First-principles data

Calculations on a Zr-on-Ta substitution (site 2 of 4) in TiWTa4C6 [P3m1, No. 156] (1 in 16) with HSE06 yield a N(E) within ~0.4 eV of E_F of 0.250 states/eV per atom.
Calculations on a S-on-N substitution in Nb8N [P4_2/mnm, No. 136] (1 in 4) with r2SCAN+SOC yield a N(E) within ~0.4 eV of E_F of 0.818 states/eV per atom.
With rVV10, we obtain for Ga substituting for Zn in ZnC [P63/mmc] (6.25% Ga) a N(E) within ~0.4 eV of E_F of 0.162 states/eV per atom.
Calculations on Ga6RhY2 [P-3, No. 147] with rMS-RPBEl yield a N(E) within ~0.4 eV of E_F of 0.535 states/eV per atom.
With r2SCAN, we obtain for a neutral Au antisite on the Sc site in AuNi2Sc [P4/mmm, No. 123] (32-atom cell) a N(E) within ~0.4 eV of E_F of 0.325 states/eV per atom.
Calculations on Sn3Cu2Au [P6_3/mmc, No. 194] with SG4 yield a N(E) within ~0.4 eV of E_F of 0.321 states/eV per atom.
With r2SCAN, we obtain for Li substituting for Cu in Cu6MnO8 [I4/mmm] (1 in 12) a N(E) within ~0.4 eV of E_F of 0.229 states/eV per atom, a spin polarisation near the Fermi level of -11.13 % and a total spin moment per cell of 2.14 Bohr magnetons.
Calculations on Ir2Ni10CuAu3 [Pmmm] with PBEsol (remark: doubtful) yield a N(E) within ~0.4 eV of E_F of 1.607 states/eV per atom, a spin polarisation near the Fermi level of -20.54 % and a maximum site-projected spin moment of 0.365 Bohr magnetons.
With HSE06, we obtain for a Cd-on-Ag substitution (site 2 of 3) in Ag5Pt3 [P4/mmm, No. 123] (1 in 20) (remark: doubtful) a N(E) within ~0.4 eV of E_F of 0.518 states/eV per atom.
Calculations on NiRu3La2 [R-3m, No. 166] with HSE06 yield a N(E) within ~0.4 eV of E_F of 0.456 states/eV per atom.
With PBEsol, we obtain for ZrHf5C4N2 [P3m1, No. 156] a N(E) within ~0.4 eV of E_F of 0.180 states/eV per atom.
Calculations on RhIr2Cr [Amm2, No. 38] with r2SCAN+rVV10 yield a N(E) within ~0.4 eV of E_F of 0.893 states/eV per atom, a spin polarisation near the Fermi level of 29.90 % and a maximum site-projected spin moment of 2.348 Bohr magnetons.
Calculations on Ti3WCo2 [P4/mmm] with r2SCAN+rVV10 yield a N(E) within ~0.4 eV of E_F of 0.875 states/eV per atom.
With r2SCAN+SOC, we obtain for α-titanium a N(E) within ~0.4 eV of E_F of 1.170 states/eV per atom.
With PBEsol, we obtain for PtPd7Ge4Si4 [Fmm2, No. 42] (middle pair) a N(E) within ~0.4 eV of E_F of 0.263 states/eV per atom and an energy change ΔE on forming the pair from isolated defects of 0.009 eV.
With HISS, we obtain for VCo2Ge2 [I4/mmm, No. 139] (remark: doubtful: the cells may be in different spin or electronic states, so their differences needn't come from the stated change) a N(E) within ~0.4 eV of E_F of 0.219 states/eV per atom, a spin polarisation near the Fermi level of -56.08 % and a maximum site-projected spin moment of 2.618 Bohr magnetons.
With r2SCAN+rVV10, we obtain for a neutral missing Fe atom (next to 4 Fe and 6 Ga) in Ga7Fe5Sc [Cm, No. 8] (26-atom cell) a N(E) within ~0.4 eV of E_F of 0.437 states/eV per atom, a spin polarisation near the Fermi level of -21.81 %, a total spin moment per cell of 20.77 Bohr magnetons and a maximum site-projected spin moment of 2.705 Bohr magnetons.
With HSE06, we obtain for a neutral Pd-on-Cu antisite (site 2 of 2) in YPd6Cu6 [C2/m] (26-atom cell) a N(E) within ~0.4 eV of E_F of 0.215 states/eV per atom.
Calculations on a Sn-on-Al substitution in Al2Co3Mo3 [R32, No. 155] (1 in 8) with r2SCAN yield a N(E) within ~0.4 eV of E_F of 0.870 states/eV per atom.
With rev-vdW-DF2, we obtain for I substituting for S in NbS [P-3m1] (1 in 18) a N(E) within ~0.4 eV of E_F of 0.640 states/eV per atom.
Calculations on a neutral missing Ga atom in Ga2Sc5Te [Fmmm, No. 69] (32-atom cell) with HISS yield a N(E) within ~0.4 eV of E_F of 0.767 states/eV per atom.
With rVV10, we obtain for RuNiCaGe2 [I-4m2, No. 119] a N(E) within ~0.4 eV of E_F of 0.446 states/eV per atom.
With HISS, we obtain for a neutral In antisite on the Pd site (site 3 of 3) in InPd4Ca2Sb3 [P-4m2, No. 115] (30-atom cell) a N(E) within ~0.4 eV of E_F of 0.355 states/eV per atom.
Calculations on P substituting for O (next to 4 Lu) in Lu2Ir2O7 [Fd-3m] (1 in 28) with r2SCAN yield a N(E) within ~0.4 eV of E_F of 0.414 states/eV per atom.
With PBEsol, we obtain for Al substituting for Co in W2RhCo [I4/mmm] (1 in 8) a N(E) within ~0.4 eV of E_F of 0.645 states/eV per atom.
With HSE12s, we obtain for Zn substituting for Mg in Mg2HfPd9 [P4/mmm] (1 in 4) a N(E) within ~0.4 eV of E_F of 0.500 states/eV per atom.
With r2SCAN, we obtain for a neutral Ti vacancy (next to 8 Si, 2 Ti and 2 V) in ZrTi3V2Si6 [Pm] (24-atom cell) a N(E) within ~0.4 eV of E_F of 0.621 states/eV per atom.
With optB88-vdW, we obtain for an Ir-on-Fe substitution in FeSn2 (iron distannide) [I4/mcm, No. 140] (1 in 8) (remark: not the ground state) a N(E) within ~0.4 eV of E_F of 0.655 states/eV per atom, a spin polarisation near the Fermi level of -27.42 %, a total spin moment per cell of 11.42 Bohr magnetons and a maximum site-projected spin moment of 1.882 Bohr magnetons.
With rVV10, we obtain for VCoS3 [P2_1/m, No. 11] a N(E) within ~0.4 eV of E_F of 0.596 states/eV per atom.
With HISS, we obtain for W substituting for Mn in Heusler MnCo2Si [Fm-3m] (1 in 8) a N(E) within ~0.4 eV of E_F of 0.212 states/eV per atom, a spin polarisation near the Fermi level of 30.56 %, a total spin moment per cell of 39 Bohr magnetons and a maximum site-projected spin moment of 3.700 Bohr magnetons.
With r2SCAN, we obtain for a Hg-on-In substitution in Ga2In2Mg [P4/mbm, No. 127] (1 in 12) a N(E) within ~0.4 eV of E_F of 0.419 states/eV per atom.
Calculations on Al5Mo [P6_322, No. 182] with r2SCAN yield a N(E) within ~0.4 eV of E_F of 0.192 states/eV per atom.